Computed values

1. amorphous As50Sb12Sn8Te30: r2SCAN+rVV10 (remark: a learned potential made the glass; this method failed its lab check; its conductivities tend to be low) Allen-Feldman thermal conductivity (600 K) 0.154 W/(m K)
2. melt-quenched amorphous La<sub>28.8</sub>Al<sub>11.2</sub>O<sub>60</sub>: r2SCAN+rVV10 (remark: a learned potential made the glass; this method failed its lab check; its conductivities tend to be low) Allen-Feldman thermal conductivity (600 K) 0.814 W/(m K)
3. melt-quenched amorphous Hf<sub>19.2</sub>Sc<sub>17</sub>O<sub>63.8</sub>: r2SCAN+rVV10 (remark: a learned potential made the glass; this method failed its lab check; its conductivities tend to be low) Allen-Feldman thermal conductivity (600 K) 1.05 W/(m K)
4. amorphous Hf76Zr17Y7 oxynitride with 47% N: r2SCAN+rVV10 (remark: a learned potential made the glass; this method failed its lab check; its conductivities tend to be low) Allen-Feldman thermal conductivity (600 K) 0.959 W/(m K)
5. melt-quenched amorphous Si<sub>0.198</sub>C<sub>0.744</sub>N<sub>0.058</sub>:H (14 at.% H, density 2.744 g/cm³): r2SCAN+rVV10 (remark: a learned potential made the glass; the glass is under strong stress; this method failed its lab check; its conductivities tend to be low) Allen-Feldman thermal conductivity (100 K) 0.431 W/(m K), Allen-Feldman thermal conductivity (150 K) 0.726 W/(m K), Allen-Feldman thermal conductivity (200 K) 0.973 W/(m K), Allen-Feldman thermal conductivity (250 K) 1.17 W/(m K), Allen-Feldman thermal conductivity (400 K) 1.54 W/(m K), Allen-Feldman thermal conductivity (500 K) 1.68 W/(m K)
6. melt-quenched amorphous Si<sub>33.2</sub>Mg<sub>9.9</sub>O<sub>18.2</sub>N<sub>38.7</sub>: r2SCAN+rVV10 (remark: a learned potential made the glass; this method failed its lab check; its conductivities tend to be low) Allen-Feldman thermal conductivity (100 K) 0.485 W/(m K), Allen-Feldman thermal conductivity (150 K) 0.764 W/(m K), Allen-Feldman thermal conductivity (200 K) 0.972 W/(m K), Allen-Feldman thermal conductivity (250 K) 1.13 W/(m K), Allen-Feldman thermal conductivity (400 K) 1.39 W/(m K), Allen-Feldman thermal conductivity (500 K) 1.49 W/(m K)
7. melt-quenched amorphous gallium-germanium-tellurium (19 at.% Ga, 14 at.% Ge and 67 at.% Te): r2SCAN+rVV10 (remark: a learned potential made the glass; this method failed its lab check; its conductivities tend to be low) Allen-Feldman thermal conductivity (600 K) 0.137 W/(m K)
8. melt-quenched amorphous germanium-silicon-tellurium-selenium (31 at.% Ge, 22 at.% Si, 30 at.% Te and 17 at.% Se): r2SCAN+rVV10 (remark: a learned potential made the glass; this method failed its lab check; its conductivities tend to be low) Allen-Feldman thermal conductivity (100 K) 0.140 W/(m K), Allen-Feldman thermal conductivity (150 K) 0.150 W/(m K), Allen-Feldman thermal conductivity (200 K) 0.154 W/(m K), Allen-Feldman thermal conductivity (250 K) 0.156 W/(m K), Allen-Feldman thermal conductivity (400 K) 0.158 W/(m K), Allen-Feldman thermal conductivity (500 K) 0.159 W/(m K)
9. melt-quenched amorphous germanium-antimony-tellurium (27 at.% Ge, 33 at.% Sb and 40 at.% Te): r2SCAN+rVV10 (remark: a learned potential made the glass; this method failed its lab check; its conductivities tend to be low) Allen-Feldman thermal conductivity (600 K) 0.155 W/(m K)
10. amorphous Nb62Ti23Zr15 oxide: r2SCAN+rVV10 (remark: a learned potential made the glass; this method failed its lab check; its conductivities tend to be low) Allen-Feldman thermal conductivity (100 K) 0.441 W/(m K), Allen-Feldman thermal conductivity (150 K) 0.611 W/(m K), Allen-Feldman thermal conductivity (200 K) 0.732 W/(m K), Allen-Feldman thermal conductivity (250 K) 0.819 W/(m K), Allen-Feldman thermal conductivity (400 K) 0.965 W/(m K), Allen-Feldman thermal conductivity (500 K) 1.01 W/(m K)
11. amorphous Zr60La40 oxide: r2SCAN+rVV10 (remark: a learned potential made the glass; this method failed its lab check; its conductivities tend to be low) Allen-Feldman thermal conductivity (600 K) 0.954 W/(m K)
12. amorphous La62Hf38 oxynitride with 35% N: r2SCAN+rVV10 (remark: a learned potential made the glass; this method failed its lab check; its conductivities tend to be low) Allen-Feldman thermal conductivity (600 K) 0.792 W/(m K)